| compound | symmetry | case | method | remark | result |
|---|---|---|---|---|---|
| Pt₅Cu₃ | R-3m | neutral platinum vacancy (site 2 of 3), 32-atom supercell | rMS-RPBEl | - | density of states within about 0.4 eV of the Fermi level 0.735 states/eV per atom |
| PdSnS | P2₁3 | neutral sulfur vacancy, 24-atom supercell | SCAN0 | - | calculated widest gap near the Fermi level 0.923 eV; calculated gap between filled and empty levels 0.923 eV |
| YAgSSe(0001) surface | R-3m | 10.9 Å thick film | r2SCAN+D3(BJ) | - | ionization energy 6.4 eV |
| Ru₈GeSi₇ | P4/mmm | antimony incorporated on the silicon sublattice (site 5 of 5), 14.3% Sb-doped | DFT-LDA | - | density of states within about 0.4 eV of the Fermi level 0.280 states/eV per atom |
| Ca₃Cu₂Al₇ | C2/m | - | r2SCAN meta-GGA | - | shortest distance between two atoms 2.517 Å |
| Sr₂CuCrO₃S(100) surface | P4/nmm | 5.8 Å thick film | r2SCAN meta-GGA | - | largest spin moment on one atom 2.468 μB |
| LaZn₂GaAl(100) surface | Imm2 | 10.5 Å thick film | PET-MAD-S 1.6 (machine-learned potential) | - | surface energy 1.2 J/m² |
| AmCl₃(0001) surface | P6₃/m | 6.2 Å thick film | HSE06 hybrid DFT | - | magnetic moment 1.5 μB per atom |
| YCo3Ga2 | P6/mmm | Zr substituting for Y (6-fold site), 1 in 6 | WC | - | density of states within about 0.4 eV of the Fermi level 0.996 states/eV per atom; spin polarisation near the Fermi level -41.06 %; net spin moment of the cell 11.19 μB; largest spin moment on one atom 1.331 μB |
| TiNiCuAl | - | (110) film, about 8 Å thick, with Co for the outermost Al | r2SCAN meta-GGA | doubtful | magnetic moment 0.1 μB per atom |
| MnP-type PdSi(110) surface | - | 7.3 Å thick film | r2SCAN+SOC | - | density of states within about 0.2 eV of the Fermi level 0.288 states/eV per atom |
| Y₄Zn₃Ga | R-3m | - | SevenNet-0 (machine-learned potential) | - | shear modulus (Hill average) 19.84 GPa; Young's modulus (Hill average) 53.83 GPa; elastic constant C11 89.47 GPa; elastic constant C12 49.69 GPa; elastic constant C13 48.60 GPa; elastic constant C33 89.90 GPa |
| Sc₂V₂GeSi | P4mm | hafnium incorporated on the scandium sublattice (5-fold site), 25% Hf-doped | PBEsol+DMFT | - | largest lasting moment of a d shell in the paramagnet 0.264 μB; largest instantaneous moment of a d shell 1.878 μB |
| Ti₂Nb₂C₃ | C2/m | - | HSE06 hybrid DFT | doubtful: it includes the strain energy of another functional's geometry | formation energy -0.9 eV per atom |
| K₂NaTiOF₅ | I4mm | neutral potassium vacancy, 30-atom supercell | DFT (PBEsol) | - | net spin moment of the cell 1 μB; largest spin moment on one atom 0.382 μB |
| Co₄PdNi(11-20) surface | P-6m2 | 7.6 Å thick film | HSE06 hybrid DFT | - | magnetic moment 1.5 μB per atom |